CuGeSiP₃ (space group Cm, monoclinic) by HSE06 + SOC -> undoped electrical conductivity over relaxation time along the third principal axis at 300 K 0.00067 ×10¹⁸ per Ω m s, undoped electrical conductivity over relaxation time along the third principal axis at 600 K 0.081 ×10¹⁸ per Ω m s, undoped electrical conductivity over relaxation time along the third principal axis at 900 K 0.49 ×10¹⁸ per Ω m s
Y₂ZnTiO₆ (space group R3, rhombohedral), at 300 K by r²SCAN -> third-order anharmonic force in classically sampled thermal configurations as a percent of the harmonic force 16, percentage contribution of four-phonon processes to the scattering of heat-carrying phonons 7, percentage of lattice thermal conductivity from wave-like tunnelling 9
dilead chromate oxide (space group C2/m, monoclinic) by r²SCAN -> εs 25
Li4Be3(PO4)3Br (space group P-43n) by r²SCAN -> highest polar LO phonon frequency 1153 1/cm
Ni2In-type Rb2S (space group P63/mmc) by r2SCAN and r2SCAN+rVV10 -> highest polar LO phonon frequency 236 1/cm
barium aluminum borate difluoride (space group P6̄2c, hexagonal) by r²SCAN (remark: signs depend on the cell's orientation) -> ionic contribution to the electro-optic coefficient r11 -0.63 pm/V
CrI3 (space group C2/m), at 300 K by r2SCAN+U+rVV10 -> median group velocity of heat-carrying phonons along the direction of lowest thermal conductivity 1.0 km/s, median heat-carrier lifetime in the least thermally conductive direction 28 ps
SrSn₃S₄ (space group Pm, monoclinic) by r2SCAN and r2SCAN+rVV10 (remark: signs depend on the cell's orientation) -> electronic term of the EO tensor element r33 0.52 pm/V, electronic term of the EO tensor element r62 -0.87 pm/V, electronic term of the EO tensor element r23 -0.39 pm/V, electronic term of the EO tensor element r11 -0.71 pm/V, electronic term of the EO tensor element r31 -0.83 pm/V, electronic term of the EO tensor element r53 -0.76 pm/V